Simulation summary

## In(101) on diamond-structured C(001)
r2SCAN+rVV10 results
remark: this method failed its lab check
ideal work of separation: 1.87 J/m^2
W_adh (upper limit 2 × metal surface energy): 1.03 J/m^2
θ_c: 0 deg
expt.: In on C (graphite): work of adhesion 0.105 J/m² (liquid metal, contact angle)

## tetragonal ZnSnAs2(100)/cubic SnF3(100) interface
r2SCAN+rVV10 results
ideal work of separation: 0.39 J/m^2
minimum interfacial distance: 2.00 angstrom
interface dipole Δ: -0.62 eV

## orthorhombic SrRuO3(100)/orthorhombic P(010) interface
r2SCAN+rVV10 results
remark: this method failed a lab check: work of separation
ideal work of separation: 1.45 J/m^2

## tetragonal MoO2(100)/cubic CdSe(110) interface
r2SCAN+rVV10 results
remark: this method failed a lab check: work of separation
ideal work of separation: 0.59 J/m^2